DFT results

When the Ge3Si (11-20) surface (P3m1) (4.0 Å film, hydrogen-capped) is calculated with GGA-PBE, the electron affinity is 2.9 eV.
When AlAs3In3P (P3m1) is calculated with WC, the calculated widest gap near the Fermi level is 0.348 eV and the calculated gap between filled and empty levels is 0.348 eV.